1. P in Si(001) at +0.7% strain under As at Δμ = −0.2 eV: VASP (PBE) chemical potential at which the surface clears -0.862 eV, distance to the nearest phase boundary 0.66 eV, energy of segregation -0.521 eV
2. Sn-doped Ge(001) with −2.6% applied strain in Cl ambient (Δμ_Cl = −0.2 eV): r2SCAN meta-GGA chemical potential at which the surface clears -0.809 eV, mean value of the surface stress 0.110 N/m, distance to the nearest phase boundary 0.57 eV, energy of segregation -0.338 eV